XeBr<sub>2</sub> [Pmma]
functional: r2SCAN+rVV10
calculated density: 3.73 g/cm^3
energy of cohesion: 1.02 eV atom⁻¹

Ni<sub>9</sub>Te<sub>2</sub>S<sub>4</sub> [P321]
functional: DFT (r2SCAN)
formation enthalpy: -0.31 eV atom⁻¹

Ba<sub>6</sub>In<sub>4</sub>NOClF<sub>24</sub> [Pm]
functional: hybrid DFT (HSE06)
calculated direct band gap: 2.17 eV

Cu<sub>2</sub>ZrO<sub>5</sub> [I4/mcm]
functional: DFT (r2SCAN)
formation enthalpy: -1.47 eV atom⁻¹